Mo4Cr2O9 in P-3c1 by DFT-HSE06 => E_form -1.91 eV/atom
SiO2 in Pa-3 by r2SCAN0 => E_form -3.06 eV/atom [experiment: SiO2 (phase not stated): formation enthalpy = -911 kJ/mol]
CuNi3Co3 in P4/nmm by DFT-r2SCAN => E_form 0.01 eV/atom
Ti2CoO4 in I41/a by r2SCAN+U => E_form -2.64 eV/atom
GaNi3As3 in P-1 by r2SCAN+rVV10 => E_form -0.27 eV/atom
YMn2Co in Cmcm by DFT-r2SCAN => E_form -0.05 eV/atom
Sn2Sb2Te5 in P-3m1 by r2SCAN+rVV10 => E_form -0.20 eV/atom
Ca2BaO3 in P-3m1 by DFT-r2SCAN => E_form -2.98 eV/atom
BaFe2O3(OH)2·7H2O in P-1 by r2SCAN+U+rVV10 => E_form -1.30 eV/atom
CrRuTe3 in P-6m2 by r2SCAN+rVV10 => E_form -0.25 eV/atom
MnGe2 in Pmmm by DFT-r2SCAN => E_form 0.01 eV/atom
RhCrV4 in P63/mmc by DFT-r2SCAN => E_form 0.06 eV/atom